Simulation summary

Formula	Space group	Functional	m_h* (harmonic average over directions) [m_0]	C11 [GPa]	C12 [GPa]	C13 [GPa]	C33 [GPa]
LiGeBiTe3	P3m1	GAM	0.518	41.85	20.53	6.44	17.32